First-principles data

[r2SCAN+rVV10] indium monosulfide (InS) (P6_3/mmc): area-averaged γ of the equilibrium crystal shape (ECS) = 0.29 J/m², largest {hkl} Wulff area fraction = 70 %, equilibrium crystal shape (ECS) flatness = 4.29, elongation of the equilibrium crystal habit = 1, sphericity of the Wulff shape = 0.66, ΔE_f (5 nm particle) = -0.609 eV per atom
[DFT-r2SCAN] calcium thioaluminate (CaAl2S4) (P-3m1): mean atomic volume = 22.7 A^3/atom
[DFT-r2SCAN] Bi2O3 (I213): density ρ = 8.55 g/cm^3, formation energy ΔE_cp relative to the most competing phases = 94 meV per atom, cohesive energy = 3.81 eV per atom [experiment: Bi2O3 (monoclinic, P21/c): density 9200 kg/m³, cohesive energy 3.573 eV per atom (0 K)]
[DFT-HSE06] Y2Sn(CN2)4 (P21/m): calculated smallest direct gap = 2.75 eV
[DFT-r2SCAN] Na2AuAs (Cmcm), (100) slab: surface energy γ = 0.42 J/m²
[r2SCAN+DMFT at 600 K with a fixed double counting] Ni6RuPt5 (Pmmm), double counting: fixed, kelvin: 600: magnetic-ion share of the DMFT DOS at the gap edge where that share is smaller (0 if gapless or if a wide band sets the gap) = 0.00 %
[derived from a search for surface states (r2SCAN)] BeSi4O9 (C2) (remark: may differ on a face or cut of like energy): surface band gap as a percentage of the bulk gap at the semi-local level = 60 %
[DFT-HSE06] Ag4PbMg13In2Te20 (I-4): calculated VBM–CBM gap = 0.95 eV
[r2SCAN+rVV10] La2ON (I4_1/amd): density ρ = 7.25 g/cm^3, formation energy ΔE_cp relative to the most competing phases = 12 meV per atom, cohesive energy = 6.46 eV per atom, electronic DOS g(E_F) = 0.29 per eV per atom
[r2SCAN+rVV10] Na2Pd2In (P-3m1): shear modulus = 17 GPa, Young's modulus E = 45 GPa
[r2SCAN+U+rVV10] La2CuO2(O2)2 (P-1): calculated smallest direct gap = 1.22 eV
[evGW0 from r2SCAN] (NO)2(S2O7) (C2/c): minimum vertical QP gap in eigenvalue-only self-consistent GW with fixed W (evGW0) = 5.07 eV
[DFT-r2SCAN] YAg8Al4 (I4/mmm), (310) slab: workfunction = 4.28 eV
[DFT-r2SCAN] TiTaW3Cd (P4/nmm): density ρ = 14.44 g/cm^3, formation energy ΔE_cp relative to the most competing phases = 32 meV per atom, cohesive energy = 6.33 eV per atom, electronic DOS g(E_F) = 0.50 per eV per atom
[DFT-r2SCAN] Fe2NiGa (F-43m): density ρ = 8.52 g/cm^3, formation energy ΔE_cp relative to the most competing phases = 28 meV per atom, cohesive energy = 4.39 eV per atom, electronic DOS g(E_F) = 0.41 per eV per atom
[DFT-r2SCAN] ordered Ba0.5Ca0.5Sc3Au4Ge4 (P3): shear modulus = 38 GPa, Young's modulus E = 100 GPa